Simulation summary

* α-quartz GeO2 (#152), fluorine-yttrium pair (F_O–Y_Ge), spin-1/2 center with charge +1 and roughly C1 symmetry: r2SCAN on HSE06 geometries total spin-up minus spin-down population of the F atoms 0.00 electrons, total spin-up minus spin-down population of the Ge atoms -0.01 electrons, total spin-up minus spin-down population of the O atoms 1.02 electrons, total spin-up minus spin-down population of the Y atoms -0.01 electrons